formula & symmetry & system & method & result \\
\hline
ZrNb$_{2}$ & Fmmm & - & DFT-PBE & electronic DOS g(E$_{F}$) 1.597 states/eV per atom; avg. Fermi velocity v$_{F}$ 3.991 10⁵ m/s \\
WMoTe4 & Pmn21 & sheet, 1 layer & r2SCAN+rVV10 & electronic DOS g(E$_{F}$) 0.152 states/eV per atom \\